formula & system & functional & remark & result \\
\hline
hydroxyl-terminated α-Al2O3(0001) (15.3 μ-OH/nm²) & band of the bend of OH bonded to two Al (the 3rd highest in wavenumber of 3 such; 2 modes per cell) at the reacting site before the step O-H* + O-HfCl3* → (O)2HfCl2* + HCl (earlier: HfCl4 binds at O-H and loses Cl as HCl), 1.4 nm² cell & r2SCAN+rVV10 & not checked against measurements; less sure, as it couples to atoms that were held & surface-normal component of the infrared intensity per cell 1.5 km/mol \\
hydroxylated monoclinic HfO2(001), with 7.6 bridging OH per nm² & band of the O-H stretch of hydrogen-bonded OH bonded to two Hf (the lower in wavenumber of 2 such; one mode per cell) at the reacting site after the step O-H* + HfCl4 → O-HfCl3* + HCl, 1.1 nm² cell & rev-vdW-DF2 & not checked against measurements; the product may have lower forms & surface-normal component of the infrared intensity per cell 2.0 km/mol \\
low-cristobalite SiO2(101) (single-silanol coverage: 4.9 nm⁻²) & band of the symmetric N-C stretch of CH3 bonded to N (mixed with the rock of CH3 bonded to N; 2 modes per cell) at the reacting site after the step O-H* + HfCp(NMe2)3 → O-Hf(C5H5)(NMe2)2* + HNMe2, 1.6 nm² cell & PBEsol & not checked against measurements; the product may have lower forms & surface-normal component of the infrared intensity per cell 37 km/mol \\
hydroxylated bixbyite In2O3(111), with 3.4 bridging OH per nm² & band of the O-H stretch of OH bonded to Hf and In (one mode per cell) at the reacting site after the step O-H* + HfCl4 → O-HfCl3* + HCl, 1.8 nm² cell & PBEsol & not checked against measurements; the product may have lower forms & surface-normal component of the infrared intensity per cell 0.5 km/mol \\
otherwise H-covered Si(110) & band of the Si-H stretch of SiH bonded to three Si (2 modes per cell) at the reacting site after the step SiH3CH3(g) → SiH2CH3* + H* (at two bonded surface atoms (bare Si and bare Si)), 1.3 nm² cell & PBEsol & not checked against measurements; the product may have lower forms; rough, from few k-points & sum of the two in-plane components of the infrared intensity per cell 130 km/mol \\
Ge(110) covered with hydrogen except at the reacting site & band of the symmetric Si-Cl stretch of Cl bonded to Si (one mode per cell) at the reacting site after the step SiH2Cl2(g) → SiHCl2* + H* (at two bonded surface atoms (bare Ge and bare Ge)), 1.4 nm² cell & r2SCAN+rVV10 & not checked against measurements; this method's intensities are noisy on Si and Ge, and weak ones by twofold or more; the product may have lower forms & surface-normal component of the infrared intensity per cell 37 km/mol \\
β-Si3N4(0001) surface terminated with 6.0 NH2 and 6.0 NH per nm² & band of the rock of NH2 bonded to N (mixed with the bend of NH bonded to Mo and N; one mode per cell) at the reacting site after the step N-MoF5* + N2H4 → N-MoF4(NHNH2)* + HF (earlier: MoF6 binds at N-H and loses F as HF; one surface proton had also moved), 1.5 nm² cell & PBEsol & not checked against measurements; the product may have lower forms & surface-normal component of the infrared intensity per cell 7.5 km/mol \\
(2×1)-reconstructed Si0.5Ge0.5(100) surface with each dimer atom capped by a single H & band of the Ge-H stretch of GeH bonded to three Si (mixed with the Ge-H stretch of GeH bonded to Ge and two Si; one mode per cell), 1.2 nm² cell & PBEsol & not checked against measurements; one random arrangement of the alloy & surface-normal component of the infrared intensity per cell 44 km/mol \\
hydroxylated MgO(111), with 13.1 bridging OH per nm² & band of the O-H stretch of OH bonded to three Mg (6 modes per cell) at the reacting site before the step O-H* + HfCl4 → O-HfCl3* + HCl, 0.9 nm² cell & rev-vdW-DF2 & not checked against measurements & surface-normal component of the infrared intensity per cell 9.2 km/mol \\
bare ruthenium (0001) substrate & band of the antisymmetric C-H stretch of CH3 bonded to N (2 modes per cell) at the reacting site before the step NMe2* + H* → HNMe2 (earlier: HNMe2 dissociates at a bond to H), 1.0 nm² cell & r2SCAN+rVV10 & not checked against measurements & surface-normal component of the infrared intensity per cell 1.4 km/mol \\
(NH2 + H)/AlN(10-10) at full coverage (one NH2 atop each surface Al, one H atop each surface N) & band of the bend of NH bonded to three Al (the higher in wavenumber of 2 such; one mode per cell) at the reacting site after the step N-H* + MoO2Cl2 → N-MoO2Cl* + HCl, 0.9 nm² cell & PBEsol & not checked against measurements; the product may have lower forms; rough, from few k-points & sum of the two in-plane components of the infrared intensity per cell 130 km/mol \\
GaN(0001), with H on three in four of the top Ga atoms & band of the bend of GaH bonded to three N (9 modes per cell), 1.0 nm² cell & PBEsol & not checked against measurements; the slab has an unscreened polarization field; rough, from few k-points & sum of the two in-plane components of the infrared intensity per cell 3800 km/mol \\
hydroxylated wurtzite ZnO(10-10) surface with 3.0 terminal OH, 3.0 bridging OH and 3.0 adsorbed H2O per nm² & band of the antisymmetric O-H stretch of hydrogen-bonded OH2 bonded to Zn (4 modes per cell), 1.3 nm² cell & PBEsol & not checked against measurements & surface-normal component of the infrared intensity per cell 200 km/mol \\